Simulation summary

| crystal | case | functional | remark | zone-folding-corrected Fermi velocity ratio v_F(doped)/v_F(undoped band) |
|---|---|---|---|---|
| SiGe (F-43m) with Zn on 1.56% of the Ge sites (3.7×10²⁰ cm⁻³) | ordered alloy, periodic array of neutral dopants, at the undoped r2SCAN lattice, no spin-orbit coupling | DFT-r2SCAN | not checked against measurements; the mass is rough, as the band is strongly mixed | 0.90 |